DFT results

Q: What does ωB97M-V/C-PCM//B3LYP-D4 with no outer waters give for the reaction [Au(H2O)2]⁺ + CH2N5⁻ ⇌ [Au(CH2N5)(H2O)] + H2O in water (ligand, in any protonation state: 5-aminotetrazolate) (remark: the same calculation in ωB97M-V/SMD missed its lab check)?
A: The common logarithm of the equilibrium binding constant at 25 °C is 18.0.

Q: What does ωB97M-V/SMD//B3LYP-D4 with 12 explicit outer waters give for the complex formation step C2H3N3 + [Cr(H2O)6]³⁺ ⇌ [Cr(C2H3N3)(H2O)5]³⁺ + H2O in aqueous medium (ligand, in any protonation state: 1,2,4-triazole) (remark: this method missed its lab check; the method's mean absolute error on like measurements is 1.8 log units)?
A: The common logarithm of the equilibrium binding constant at 25 °C is 3.9 and the standard free energy of reaction (ΔG°_r, 25 °C) is -22.5 kJ mol⁻¹.

Q: What does r2SCAN-D4/SMD//B3LYP-D4 with no outer waters give for the aqueous equilibrium [Co(H2O)6]³⁺ + H3SiO4⁻ ⇌ [Co(H3SiO4)(H2O)5]²⁺ + H2O (ligand, in any protonation state: silicate) (remark: the same calculation in ωB97M-V/SMD missed its lab check; the method's mean absolute error on like measurements is 8.8 log units)?
A: The common logarithm of the equilibrium binding constant at 25 °C is 21.9.

Q: What does r2SCAN-D4/SMD//B3LYP-D4 with no outer waters give for the ligand-exchange equilibrium [Ga(H2O)6]³⁺ + C4H4O4²⁻ ⇄ [Ga(C4H4O4)(H2O)5]⁺ + H2O in aqueous medium (ligand, in any protonation state: succinate) (remark: the same calculation in ωB97M-V/SMD missed its lab check; the method's mean absolute error on like measurements is 8.8 log units)?
A: The common logarithm of the equilibrium binding constant at 25 °C is 24.0.

Task: estimate the r2SCAN-D4/SMD//B3LYP-D4 with 12 explicit outer waters result for [Cu(C2H3N3)(OH)](aq) + C2H2N3⁻(aq) ⇌ [Cu(C2H2N3)2]⁻(aq) + H2O (ligand, in any protonation state: 1,2,4-triazole) (remark: the same calculation in ωB97M-V/SMD missed its lab check; the method's mean absolute error on like measurements is 1.9 log units).
Answer: common logarithm of the equilibrium binding constant at 25 °C 9.4

Task: estimate the PBE0-D3(BJ)/SMD//B3LYP-D4 with no outer waters result for the formation of [Ce(C2H3O2)2(H2O)6]⁺ from [Ce(C2H3O2)(H2O)7]²⁺ and C2H3O2⁻ with release of H2O in aqueous solution (ligand, in any protonation state: acetate) (remark: the same calculation in ωB97M-V/SMD missed its lab check; the method's mean absolute error on like measurements is 8.8 log units).
Answer: common logarithm of the equilibrium binding constant at 25 °C 6.4

Task: estimate the r2SCAN-D4/SMD//B3LYP-D4 with 12 explicit outer waters result for the formation of [Sn(NH3)4]²⁺ from [Sn(NH3)3(H2O)2]²⁺ and NH3 with release of 2 H2O in aqueous solution (remark: the same calculation in ωB97M-V/SMD missed its lab check; the method's mean absolute error on like measurements is 1.9 log units).
Answer: common logarithm of the equilibrium binding constant at 25 °C -0.4

Task: estimate the ωB97M-V/SMD//B3LYP-D4 with no outer waters result for the aqueous equilibrium [Bi(H2O)8]³⁺ + C6H5O7³⁻ ⇌ [Bi(C6H5O7)(H2O)4] + 4 H2O (ligand, in any protonation state: citrate) (remark: this method missed its lab check; the method's mean absolute error on like measurements is 8.1 log units).
Answer: common logarithm of the equilibrium binding constant at 25 °C 32.4 and standard free energy of reaction (ΔG°_r, 25 °C) -184.8 kJ mol⁻¹